DFT results

Calculations on interstitial O near the interface of amorphous Al2O3 on bixbyite In2O3(001) (0.0 Å into the amorphous Al2O3 from interface 2, bonded to 1 Al + 1 In + 1 O at charge +2, bonded to 4 In at charge -2) with HSE06 (remark: one site in one model; not converged with the cell's size; this method missed its lab check) yield an effective correlation energy U_eff at charge state +1 of -0.58 eV.
With r2SCAN, we obtain for As vacancy close to the In0.5Ga0.5As(110)/Al2O3 interface (5.0 Å into the In0.5Ga0.5As from interface 1, the upper (110) face of In0.5Ga0.5As against Al2O3, at a site bonded to 2 Ga + 2 In) (remark: one site in one model; includes a wider rearrangement of the stack; not converged with the cell's size; the same calculation in HSE06 missed its lab check) an effective correlation energy U_eff at charge state -1 of 0.73 eV and an effective correlation energy U_eff at charge state -2 of -0.13 eV.
Calculations on O interstitial near the m-ZrO2(001)/a-SiO2 interface (2.4 Å into the monoclinic ZrO2 from interface 1, bonded to 1 O at charge +2, bonded to 1 Si + 1 Zr at charge -2) with TASK (remark: one site in one model; the defect moves or rebonds away from this site; the same calculation in HSE06 missed its lab check) yield an effective correlation energy U_eff at charge state 0 of 1.63 eV and an effective correlation energy U_eff at charge state -1 of -0.67 eV.
With r2SCAN, we obtain for N_O point defect close to the interface of amorphous Al2O3 on amorphous InGaZn4O7 (2.3 Å into the amorphous Al2O3 from interface 1, at a site bonded to 4 Al) (remark: one site in one model; includes a wider rearrangement of the stack; not converged with the cell's size; its depth differs with its charge; the same calculation in HSE06 missed its lab check) an effective correlation energy U_eff at charge state +3 of 0.22 eV, an effective correlation energy U_eff at charge state +2 of -0.53 eV and an effective correlation energy U_eff at charge state +1 of 0.02 eV.
With HISS, we obtain for interstitial oxygen near the 4H-SiC(1-100)/SiO2 interface (0.1 Å into the amorphous SiO2 from interface 2, bonded to 1 C + 2 Si at charge +2, bonded to 2 Si at charge -2) (remark: one site in one model; its rebonding leaves an atom further out short of a bond; its depth differs with its charge; the same calculation in HSE06 missed its lab check) an effective correlation energy U_eff at charge state 0 of 2.42 eV and an effective correlation energy U_eff at charge state -1 of -1.05 eV.
With HSE06, we obtain for interstitial O near the interface of SiO2 on Si(110) (3.2 Å into the amorphous SiO2 from interface 1, bonded to 2 Si at charge 0, bonded to 1 H + 1 Si at charge -2) (remark: one site in one model; its rebonding leaves an atom further out short of a bond; the defect moves or rebonds away from this site; not converged with the cell's size; this method missed its lab check) an effective correlation energy U_eff at charge state -1 of -0.57 eV.
Calculations on interstitial H near the interface of amorphous HfO2 on amorphous SiO2 (0.1 Å into the amorphous HfO2 from interface 1, bonded to 1 O at charge +1, bonded to 1 Si at charge -1) with HISS (remark: one site in one model; includes a wider rearrangement of the stack; the H stays a proton, with its electrons on the stack's own atoms; not converged with the cell's size; the same calculation in HSE06 missed its lab check) yield an effective correlation energy U_eff at charge state 0 of -3.14 eV.
Calculations on a single arsenic vacancy near the interface of fully strained Al0.25Ga0.75As on (001)-oriented GaAs (3.5 Å into the GaAs from interface 1, at a site bonded to 4 Ga) with HISS (remark: one site in one model; the same calculation in HSE06 missed its lab check) yield an effective correlation energy U_eff at charge state +2 of -0.20 eV, an effective correlation energy U_eff at charge state +1 of 0.94 eV and an effective correlation energy U_eff at charge state 0 of -0.08 eV.
Calculations on V_Ge near the SiO2/Si0.25Ge0.75(001) interface (Si0.25Ge0.75 strain-relaxed) (9.0 Å into the Si0.25Ge0.75 from interface 2, at a site bonded to 3 Ge + 1 Si) with r2SCAN (remark: one site in one model; not converged with the cell's size; the same calculation in HSE06 missed its lab check) yield an effective correlation energy U_eff at charge state -3 of 0.34 eV.
Calculations on interstitial O near the interface of amorphous SiO2 on amorphous InGaZnO4 (model 2) (4.0 Å into the amorphous InGaZnO4 from interface 2, bonded to 2 In + 1 Zn at charge +2, bonded to 2 In + 1 Zn at charge -2) with r2SCAN (remark: one site in one model; the defect moves or rebonds away from this site; not converged with the cell's size; its depth differs with its charge; the same calculation in HSE06 missed its lab check) yield an effective correlation energy U_eff at charge state 0 of 1.20 eV and an effective correlation energy U_eff at charge state -1 of -0.99 eV.
Calculations on a-InGaZnO4 with interstitial O (at a site where it rests at charge 0 as a peroxide ion, with O bonded to Ga at 1.95 Å, Ga at 2.16 Å, and O bonded to Zn at 1.99 Å, Ga at 2.03 Å) with DD-PBE0 (remark: a learned potential made the glass; not checked against measurements, and a related check on crystals missed; a single hole may be bound too weakly; one site in one model; includes a lasting rearrangement of the glass) yield an effective electron correlation energy (U) of -1.66 eV.
Calculations on an N vacancy near the Si3N4/GaN interface, polar faces of GaN (1.4 Å into the GaN from interface 1, the Ga face, (0001), of GaN against Si3N4, at a site bonded to 4 Ga) with TASK (remark: one site in one model; a lower state of another sort isn't counted; the same calculation in HSE06 missed its lab check) yield an effective correlation energy U_eff at charge state 0 of 0.19 eV.
Calculations on N_O point defect close to the interface of amorphous Al2O3 on amorphous In3GaZn2O8 (0.1 Å into the amorphous In3GaZn2O8 from interface 1, at a site bonded to 1 Al + 1 Ga + 1 In) with TASK (remark: one site in one model; includes a wider rearrangement of the stack; not converged with the cell's size; an unsure charge correction; its depth differs with its charge; the same calculation in HSE06 missed its lab check) yield an effective correlation energy U_eff at charge state +4 of 0.81 eV, an effective correlation energy U_eff at charge state +3 of 0.86 eV and an effective correlation energy U_eff at charge state +2 of -0.29 eV.
With HSE06, we obtain for an As vacancy near the interface of Al2O3 on In-terminated InAs(001) (8.2 Å into the InAs from interface 2, the lower cation-terminated (001) face of InAs against Al2O3, at a site bonded to 4 In) (remark: one site in one model; this method missed its lab check) an effective correlation energy U_eff at charge state +2 of -0.59 eV, an effective correlation energy U_eff at charge state +1 of 1.04 eV and an effective correlation energy U_eff at charge state 0 of -0.21 eV.
Calculations on interstitial O near the interface of amorphous HfO2 on amorphous In2O3 (1.7 Å into the amorphous HfO2 from interface 2, bonded to 2 In + 1 O at charge +2, bonded to 2 Hf + 1 In at charge -2) with r2SCAN (remark: one site in one model; includes a wider rearrangement of the stack; the defect moves or rebonds away from this site; not converged with the cell's size; the same calculation in HSE06 missed its lab check) yield an effective correlation energy U_eff at charge state -1 of -1.52 eV.
Calculations on N_O point defect close to the interface of amorphous HfO2 on amorphous In3GaZn2O8 (0.5 Å into the amorphous In3GaZn2O8 from interface 1, at a site bonded to 1 Ga + 1 Hf + 1 Zn) with r2SCAN (remark: one site in one model; includes a wider rearrangement of the stack; not converged with the cell's size; the same calculation in HSE06 missed its lab check) yield an effective correlation energy U_eff at charge state +2 of -0.22 eV and an effective correlation energy U_eff at charge state +1 of -0.53 eV.
Calculations on an O vacancy near the SiO2/Al0.25Ga0.75N interface, polar faces of Al0.25Ga0.75N (4.7 Å into the amorphous SiO2 from interface 2, the N face, (000-1), of Al0.25Ga0.75N against SiO2, at a site bonded to 2 Si) with HSE06 (remark: one site in one model; its rebonding leaves an atom further out short of a bond; this method missed its lab check) yield an effective correlation energy U_eff at charge state +1 of -1.61 eV.
With HSE06, we obtain for Al_Hf point defect close to the interface of amorphous HfO2 on amorphous Al2O3 (5.5 Å into the amorphous HfO2 from interface 2, at a site bonded to 6 O) (remark: one site in one model; involves a charge at which the stack's own anions bond to each other; this method missed its lab check) an effective correlation energy U_eff at charge state 0 of -0.59 eV.
Calculations on interstitial H near the HfSiO4/Si(001) interface (0.1 Å into the Si from interface 1, the upper (001) face of Si against HfSiO4, bonded to 1 O at charge +1, bonded to 1 Si at charge -1) with HSE06 (remark: one site in one model; includes a wider rearrangement of the stack; its rebonding leaves an atom further out short of a bond; not converged with the cell's size; its depth differs with its charge; this method missed its lab check) yield an effective correlation energy U_eff at charge state 0 of -1.78 eV.
With DD-PBE0, we obtain for O interstitial in an amorphous Ga-Zn mixed oxide (Ga:Zn = 1:1 by moles of metal) (at a site where it rests at charge 0 as a peroxide ion, with O bonded to Ga at 1.93 Å, Zn at 2.02 Å, and O bonded to Zn at 1.96 Å, Zn at 1.96 Å) (remark: a learned potential made the glass; not checked against measurements, and a related check on crystals missed; a single hole may be bound too weakly; one site in one model; may include the glass's own relaxation) an effective electron correlation energy (U) of -0.43 eV.